Al3Sc (space group P6_3/mmc) by DFT-r2SCAN -> σ_abs/V for a small spherical nanoparticle in water at λ = 400–700 nm 10 μm²/μm³, σ_abs/V for a small spherical nanoparticle in water at λ = 700–1350 nm 4.2 μm²/μm³
AgLa2Sn2 (space group P4/mbm) by DFT-r2SCAN -> σ_abs/V for a small spherical nanoparticle in water at λ = 400–700 nm 15 μm²/μm³, σ_abs/V for a small spherical nanoparticle in water at λ = 700–1350 nm 5.9 μm²/μm³
LaMg4Rh2 (space group P4_2/mnm) by DFT-r2SCAN -> σ_abs/V for a small spherical nanoparticle in water at λ = 400–700 nm 18 μm²/μm³, σ_abs/V for a small spherical nanoparticle in water at λ = 700–1350 nm 4.2 μm²/μm³
Rh4Zn3Ge (space group R-3m) by DFT-r2SCAN -> σ_abs/V for a small spherical nanoparticle in water at λ = 400–700 nm 17 μm²/μm³, σ_abs/V for a small spherical nanoparticle in water at λ = 700–1350 nm 7.5 μm²/μm³
Ca2LaPtSr (space group P4/mmm) by DFT-r2SCAN -> σ_abs/V for a small spherical nanoparticle in water at λ = 400–700 nm 40 μm²/μm³, σ_abs/V for a small spherical nanoparticle in water at λ = 700–1350 nm 7.1 μm²/μm³
MgCoNiAl (space group F-43m) by DFT-r2SCAN -> σ_abs/V for a small spherical nanoparticle in water at λ = 400–700 nm 21 μm²/μm³, σ_abs/V for a small spherical nanoparticle in water at λ = 700–1350 nm 5.1 μm²/μm³
Bi2InLa (space group P4/mmm) by r2SCAN+rVV10 -> σ_abs/V for a small spherical nanoparticle in water at λ = 400–700 nm 17 μm²/μm³, σ_abs/V for a small spherical nanoparticle in water at λ = 700–1350 nm 3.3 μm²/μm³
Zr2Pd3 (space group I4/mmm) by DFT-r2SCAN -> σ_abs/V for a small spherical nanoparticle in water at λ = 400–700 nm 13 μm²/μm³, σ_abs/V for a small spherical nanoparticle in water at λ = 700–1350 nm 8.2 μm²/μm³
Ge2Sn2Sr3 (space group Immm) by DFT-r2SCAN -> σ_abs/V for a small spherical nanoparticle in water at λ = 400–700 nm 11 μm²/μm³, σ_abs/V for a small spherical nanoparticle in water at λ = 700–1350 nm 12 μm²/μm³
Ag2AuSbSe4 (space group I-4) by r2SCAN+rVV10 -> σ_abs/V for a small spherical nanoparticle in water at λ = 400–700 nm 10 μm²/μm³, σ_abs/V for a small spherical nanoparticle in water at λ = 700–1350 nm 7.4 μm²/μm³
AlCo2Zn (space group P4/mmm) by DFT-r2SCAN -> σ_abs/V for a small spherical nanoparticle in water at λ = 400–700 nm 17 μm²/μm³, σ_abs/V for a small spherical nanoparticle in water at λ = 700–1350 nm 5.0 μm²/μm³
Ga2PtRu (space group P4/mmm) by DFT-r2SCAN -> σ_abs/V for a small spherical nanoparticle in water at λ = 400–700 nm 16 μm²/μm³, σ_abs/V for a small spherical nanoparticle in water at λ = 700–1350 nm 6.7 μm²/μm³
Au4Pd4Ti (space group I4/mmm) by DFT-r2SCAN -> σ_abs/V for a small spherical nanoparticle in water at λ = 400–700 nm 12 μm²/μm³, σ_abs/V for a small spherical nanoparticle in water at λ = 700–1350 nm 3.1 μm²/μm³
TbS2 (space group P4/nmm) by DFT-r2SCAN -> σ_abs/V for a small spherical nanoparticle in water at λ = 400–700 nm 30 μm²/μm³, σ_abs/V for a small spherical nanoparticle in water at λ = 700–1350 nm 2.8 μm²/μm³
LaAl6 (space group P4/nbm) by DFT-r2SCAN -> σ_abs/V for a small spherical nanoparticle in water at λ = 400–700 nm 7.8 μm²/μm³, σ_abs/V for a small spherical nanoparticle in water at λ = 700–1350 nm 3.1 μm²/μm³
IrRh2Zr3 (space group Cmmm) by DFT-r2SCAN -> σ_abs/V for a small spherical nanoparticle in water at λ = 400–700 nm 18 μm²/μm³, σ_abs/V for a small spherical nanoparticle in water at λ = 700–1350 nm 5.7 μm²/μm³